Formula  Space group  System  Theory  Result
RuMg  P-6m2  -  r2SCAN meta-GGA  ΔE<sub>f</sub> 0.20 eV atom⁻¹
GaInN<sub>2</sub>  R-3m  on the lattice of ScInN2  r2SCAN meta-GGA  conduction-band effective mass 0.07 mₑ
GeSi3  P-4m2  -  HSE06 hybrid DFT  calculated bandgap energy 1.07 eV
AlBAs<sub>2</sub>  R3m  -  PET-OMAD-S (machine-learned potential)  stiffness matrix element C44 45.23 GPa; Poisson's ratio (Hill) 0.257; Vickers hardness (empirical model) 7.472 GPa; aggregate compressional wave velocity V<sub>P</sub> 5.941 km/s; aggregate shear-wave velocity V<sub>S</sub> 3.396 km/s; θ<sub>D</sub>^el 427.5 K